Computed values

When Ga$_{2}$InScO$_{6}$ (space group R3) is calculated with DFT-LDA (remark: doubtful: it includes the strain energy of another functional's geometry), the energy of mixing from ScIn3O6 and ScGa3O6 in the R3 structure is 8.383 meV/atom.